Simulation summary

La₃Rh₂Zn₂Si₄ (Immm) was studied in r2SCAN, where its ΔHf equals -0.9 eV per atom.

Zr₄GaSn (P4/mcc) was studied in r2SCAN, where its 4d-projected local density of states at the Fermi level per eV per zirconium atom equals 0.92, its 4s-projected local density of states at the Fermi level per eV per gallium atom equals 0.012, its 4p-projected local density of states at the Fermi level per eV per gallium atom equals 0.35, its 5s-projected local density of states at the Fermi level per eV per tin atom equals 0.012 and its 5p-projected local density of states at the Fermi level per eV per tin atom equals 0.15.